DFT results

1. Cd3ZnSe4 in P3m1: WC directionally averaged hole effective mass (harmonic mean) 0.193 m_0
2. Bi2VSbO8 in I-4: LAK directionally averaged hole effective mass (harmonic mean) 1.330 m_0
3. PbGe4STe4 in R3m: LDA directionally averaged hole effective mass (harmonic mean) 0.341 m_0
4. Zr3Si5C8 in P-4: GGA-PBE directionally averaged hole effective mass (harmonic mean) 0.720 m_0